Calculated properties

| compound | space group | method | volume per atom [A^3/atom] |
|---|---|---|---|
| ordered Ga0.2Al0.8P0.2As0.8 | R3m | GFN1-xTB (tight binding) | 22 |